Simulation summary

Compound	Symmetry	System	Theory	Remark	Result
Au4Al	I4/m	-	PBEsol	-	average DOS within approximately ±0.4 eV of the Fermi level 0.280 states/eV per atom
MgMnP	P4/nmm	(100) surface, 9.3 Å film	HSE06	doubtful: it includes the strain energy of another functional's geometry	surface energy per unit area 0.82 J/m2